Interstitial C in TiN (space group Fm-3m) (another low site, C takes a site of N and pushes that atom out, C next to 1 N, host N displaced off the lattice sites, 0.44 Å from the nearest ideal N site) was studied in r2SCAN, where its vibrational energy ħω of C in the fixed host (lowest of three modes) equals 64 meV, its vibrational energy ħω of C in the fixed host (middle of three modes) equals 73 meV and its vibrational energy ħω of C in the fixed host (highest of three modes) equals 138 meV.